Calculated properties

r2SCANh run on monoclinic NiTh₂S₄ (P2₁, No. 4) finished: calculated band gap = 1.6 eV
r²SCAN run on (001)-oriented monoclinic YZrRe₂Os₂ surface (C2/m, No. 12) finished: work function = 2.6 eV
G0W0@r2SCAN (with r2SCAN's spin-orbit coupling added) run on tetragonal Ag₂HgSiTe₄ (I4̄, No. 82) finished: calculated least direct gap by G0W0 with spin-orbit coupling = 0.97 eV, calculated excess of the least direct gap over the band gap by G0W0 with spin-orbit coupling = 0.00 eV
derived from HSE06, and from the study of self-trapping (r2SCAN, with the carrier's self-interaction removed), with any spin-orbit correction run on orthorhombic Be₂ZnH₆ (Ibam, No. 72) finished: calculated band gap, with any spin-orbit shift, less the depth of the self-trapped hole's level = 2.53 eV
r²SCAN run on Co2Pd2Pt (Cmcm) finished: volume = 14 Å³ per atom
r²SCAN run on (0001)-oriented rhombohedral Ba₃Ge₂Te₆ surface (R3̄c, No. 167) finished: work function = 4.2 eV
the study of a defect in DD-RSH-CAM (with r2SCAN+rVV10's lattice and size correction) run on tetragonal NaAlTe₂ (I4/mcm, No. 140), Te-site vacancy finished: defect's donor level by DD-RSH-CAM, below the conduction-band bottom = 1.10 eV, distance of the anion vacancy's deepest level from a band edge, by DD-RSH-CAM = 1.10 eV
r²SCAN run on triclinic La₂CdAs₂P₂ (P1̄, No. 2) finished: magnetic moment = 0.0 μB per atom